Simulation summary

## MoF$_{4}$ + Cl⁺ + 2e⁻ channel in the electron ionization of gas-phase MoF$_{4}$Cl
r²SCAN-D4//ωB97X-D3(BJ) results
remark: not checked against measurements
thermochemical threshold energy at 0 K: 16.03 eV

## unmodified (-111) face of monoclinic-phase HfO$_{2}$, reaction Hf(CF3COO)4* + 4 H* (on O) → Hf vacancy holding 4 H + Hf(CF3COO)4(g) at a top Hf atom (originally bonded to 6 O), lateral cell area of 1.31 nm²
r²SCAN+rVV10 results
remark: not checked against measurements; a state may be metastable
desorption energy of the etch product: 6.79 eV